* GaO (space group Immm): WC average volume per atom 13.7 Å^3/atom
* Pb3SnS2Te2 (space group P3m1), at 6 gigapascals: HSE06 average volume per atom 26.9 Å^3/atom
* CsKWO2F4 (space group Cm): SCAN+rVV10 formation energy referenced to the C2/m phases of Cs2WO2F4 and K2WO2F4 19.72 meV/atom
* BaBiPO6 (space group P312): PBEsol elastic constant C33 122.0 GPa, elastic constant C44 35.08 GPa, isotropic Poisson ratio (VRH) 0.320, polycrystalline longitudinal sound velocity 5.078 km s⁻¹, polycrystalline transverse sound velocity 2.611 km s⁻¹, Debye temperature from elastic wave velocities 356.9 K